cubic PbZrO3 in Pm-3m by MACE-MPA-0+D3(BJ) (machine-learned potential) → energy relative to the Amm2 structure 44.69 meV/atom
Sr2ZrHfO6 in I4/m by PBEsol → energy relative to the Amm2 structure -39.52 meV/atom
BaTiS3 in P4mm by MACE-MPA-0 (machine-learned potential) → energy relative to the Amm2 structure 3.61 meV/atom
tetragonal perovskite BaTiO3 by MACE-MPA-0 (machine-learned potential) → energy relative to the Amm2 structure 2.73 meV/atom
Sr2ZrTiO6 in P4mm by rigid-ion Morse (force field) → energy relative to the Amm2 structure 0.00 meV/atom
KLaHf2O6 in Amm2, input geometry with Cm symmetry by PBE → energy relative to the Amm2 structure 0.00 meV/atom
Pb2HfTiO6 in R3m by LDA (remark: doubtful: it includes the strain energy of another functional's geometry) → energy relative to the Amm2 structure -5.47 meV/atom
Sn2ZrTiO6 in P4mm by MACE-MPA-0 (machine-learned potential) → energy relative to the Amm2 structure -8.44 meV/atom
BaSrZr2O6 in P4/mmm by rigid-ion Morse (force field) → energy relative to the Amm2 structure 0.00 meV/atom
cubic SrTiO3 in Pm-3m by PBEsol → energy relative to the Amm2 structure 0.29 meV/atom
Sr2ZrSnO6 in P4mm by rev-vdW-DF2 (remark: doubtful: it includes the strain energy of another functional's geometry) → energy relative to the Amm2 structure -0.58 meV/atom
CsNbO3 in Pm-3m by r2SCAN (remark: doubtful: it includes the strain energy of another functional's geometry) → energy relative to the Amm2 structure 123.4 meV/atom
MoRu in R-3m by PBE (remark: doubtful: it includes the strain energy of another functional's geometry) → energy relative to the Amm2 structure -34.24 meV/atom
Pb2ZrTiO6 in R3m by MACE-MPA-0+D3(BJ) (machine-learned potential) → energy relative to the Amm2 structure -0.47 meV/atom